Calculated properties

Task: estimate the PET-MAD-S 1.6 (machine-learned potential) result for ZnCuPdCa in R3m, No. 160.
Answer: Voigt–Reuss–Hill shear modulus 27.08 GPa, isotropic Young's modulus in the Voigt–Reuss–Hill (VRH) scheme 70.35 GPa, C11 126.3 GPa, C12 55.89 GPa, C13 28.46 GPa and C33 74.85 GPa

Q: What does GLLB-SC give for BaZn2P2 in P-3m1 (on the lattice of SrZn2P2) (remark: doubtful)?
A: The effective mass of electrons is 0.34 m0.

Task: estimate the DFT (LDA) result for VN₂S₆ in R3, No. 146 (remark: doubtful: this method may have relaxed the cell to another structure than the given one; without LO-TO splitting).
Answer: highest-frequency Γ mode without LO–TO splitting 754 cm^-1

Task: estimate the DFT-PBEsol result for SrLiNaSiO₄ in I4̄, No. 82 (remark: without LO-TO splitting).
Answer: highest-frequency Γ mode without LO–TO splitting 853 cm^-1

Q: What does DFT-r2SCAN give for AlSb in P4₂/mnm, No. 136?
A: The unit cell dimension a is 7.528 Å, the cell length c is 4.386 Å, the mass per unit volume is 3.975 g cm⁻³, the ⟨d_NN⟩ is 2.663 Å, the shortest Al–neighbor distance in the first coordination shell is 2.663 Å and the d_max from Al to its first coordination shell is 2.697 Å.
Experiment gives AlSb (F-43m) a density of 4.2176 g/cm³ (289 K, specific gravity 16/4 C).

Task: estimate the r2SCANh result for Ca₃S₂Se in P3̄m1, No. 164 (under biaxial strain of -3.6% in the (101̄0) plane, other dimensions fixed).
Answer: calculated bandgap 2.9 eV

Task: estimate the PET-OMAD-S (machine-learned potential) result for MgCaSe₂ in P4̄m2, No. 115.
Answer: MgSe–CaSe mixing energy (F4̄3m endmembers as reference) 24.32 meV per atom

Q: What does DFT-HSE06 give for LaYO3 in R-3?
A: The calculated direct band gap is 5.873 eV.

Q: What does SCAN+rVV10 give for GePbC₃ in R3̄m, No. 166?
A: The atomic volume is 13 Å³/atom.

Q: What does WC give for AlHCl in I4/mmm (on the lattice of InHCl)?
A: The calculated direct band gap is 2.132 eV.

Q: What does HSE12s give for HfSeTe in P3m1, No. 156 (+1% (0001) biaxial strain)?
A: The calculated direct band gap is 1.401 eV.

Task: estimate the rVV10 result for Bi₄S₄I₃Cl in P3m1, No. 156.
Answer: effective mass of electrons 0.75 m0